We ran r²SCAN+D4 on Ga<sub>4</sub>TeSe<sub>2</sub>S [P3m1, trigonal] (-3.6% biaxial strain in the (0001) plane) and found that its lowest optical phonon at the zone centre (negative if imaginary) is 16.74 cm⁻¹.